Calculated properties

Q: What does r2SCAN meta-GGA give for Tl₂CaO₄ (Cmcm)?
A: The electron effective mass along the c axis is 0.16 m_e, the conduction-band effective mass along b is 0.25 m_e and the electron effective mass along [100] is 0.26 m_e.